PBE run on ScSbTe3, atomically thin sheet finished: electron affinity χ = 4.79 eV
r²SCAN run on Zr4SSe7, atomically thin sheet, -1.5% biaxial strain in its plane finished: electron affinity χ = 5.19 eV
PBE run on BiSbSe3, atomically thin sheet, +3% biaxial strain in its plane finished: electron affinity χ = 5.44 eV
r2SCAN+rVV10 run on Sn2GeMgO4, sheet, -0.8% uniaxial strain along a shortest lattice vector (remark: doubtful) finished: electron affinity χ = 2.10 eV
r²SCAN run on boron nitride, atomically thin sheet finished: electron affinity χ = 0.80 eV
LDA run on lead(II) oxide, atomically thin sheet, +6% uniaxial strain in its plane, at right angles to a shortest lattice vector, other dimensions held finished: electron affinity χ = 2.65 eV
LAK run on germanium monosulfide, atomically thin sheet, on the lattice of GeSe finished: electron affinity χ = 3.22 eV
HSEsol run on ZrSnS4 (zirconium tin sulfide), atomically thin sheet finished: electron affinity χ = 6.12 eV
PBEsol run on Sn2GeS6, atomically thin sheet finished: electron affinity χ = 5.49 eV
PBE run on In4SSe2Te3, sheet (remark: doubtful) finished: electron affinity χ = 4.23 eV
PBEsol run on InSb3Te6, atomically thin sheet (remark: doubtful) finished: electron affinity χ = 4.88 eV
HSE06@PBE run on Sn2STe, atomically thin sheet, +4% biaxial strain in its plane finished: electron affinity χ = 3.49 eV